With PET-OMat-S (machine-learned potential), we obtain for Ni3Fe3Cu2 (Cmmm) (remark: doubtful: the cell and its end members may not have kept one structure) a Ni<sub>3</sub>Cu<sub>5</sub>–Ni<sub>3</sub>Fe<sub>5</sub> mixing energy (Cmmm endmembers as reference) of 25.97 meV atom⁻¹.